Calculations on a (110) film of Y4RuCu3 (about 7 Å thick, with Ni for the outermost Cu) with r2SCAN yield an average DOS within approximately ±0.2 eV of the Fermi level of 0.829 states/eV per atom.

With PET-OMat-S (machine-learned potential), we obtain for Zr at the Ti position in TiCo₂Pt (space group P4₂/mmc) (1 of 8 replaced) a substitutional energy of 0.21 eV.

Calculations on As at the S position in Hg₄SSe₃ (space group P3m1) (1 of 4 replaced) with PBEsol yield a theoretical energy gap between occupied and unoccupied states of 0.000 eV.

Calculations on Bi substituting for Sb in Ba2Mg4Sn3Sb (space group P-4m2) (1 in 4) with HSE12 (remark: doubtful) yield an average DOS within approximately ±0.4 eV of the Fermi level of 0.179 states/eV per atom.